| formula | space group | functional | Hill shear modulus [GPa] | isotropic Young's modulus in the Voigt–Reuss–Hill (VRH) scheme [GPa] |
|---|---|---|---|---|
| ordered PtGe0.25Si0.75 | Pm | MACE-MPA-0 (machine-learned potential) | 60.94 | 164.5 |